First-principles data

At the r2SCAN+rVV10 level, a ferroelectric Pca2_1 Hf0.5Zr0.5O2(001) film sandwiched between Ti-terminated TiN(111) electrodes under short-circuit conditions (8 cation planes thick, ordered alloy, rock-salt TiN strained to fit the film, abrupt single-domain model, polarization counted from cubic fluorite, with V in place of all the outermost cations and 1/2 O added for each outermost cation at its top interface, polarized away from the top interface, planes counted from the interface that the polarization points away from) (remark: not checked against measurements; some inner layers became distorted) shows a local cation–anion polar displacement normal to the interface at cation plane 1 of 0.15 Å, a local cation–anion polar displacement normal to the interface at cation plane 2 of 0.10 Å, a local cation–anion polar displacement normal to the interface at cation plane 3 of 0.18 Å, a local cation–anion polar displacement normal to the interface at cation plane 4 of 0.19 Å, a local cation–anion polar displacement normal to the interface at cation plane 5 of 0.19 Å and a local cation–anion polar displacement normal to the interface at cation plane 6 of 0.19 Å.